DFT results

crystal  space group  case  functional  remark  result
hexagonal lanthanum sesquioxide  -  V<sub>O</sub>-N<sub>O</sub> complex, charge state +1, O site with 4 La neighbours at 2.37–2.45 Å and O site with 6 La neighbours at 2.73 Å  r2SCAN  such values missed their lab check, which had only other elements  initial-state La 3d core-level binding energy shift relative to the pristine crystal for an atom 6.3 Å from the defect center 0.18 eV
rhombohedral lanthanum aluminium oxide  R-3c  Ge<sub>Al</sub> defect, charge state +1  r2SCAN  such values missed their lab check, which had only other elements  initial-state La 3d core-level shift (CLS) in binding energy vs. pristine bulk, mean over 8 atoms 3.3 Å from the defect centre 0.13 eV; initial-state Al 2p core-level shift (CLS) in binding energy vs. pristine bulk, mean over 3 atoms 3.8 Å from the defect centre 0.20 eV